First-principles data

| Formula | Space group | Theory | Remark | Relative energy vs. P2/c ordering [meV/atom] |
|---|---|---|---|---|
| lutetium tantalate | C2, No. 5 | DFT-r2SCAN | doubtful: it includes the strain energy of another functional's geometry | 70.42 |
| Hf<sub>2</sub>N<sub>2</sub>O | C2/c, No. 15 | DFT (LDA) | doubtful: it includes the strain energy of another functional's geometry | -27.42 |